Simulation summary

- InSe3 in P1: r²SCAN+rVV10 formation energy from the elements -0.36 eV per atom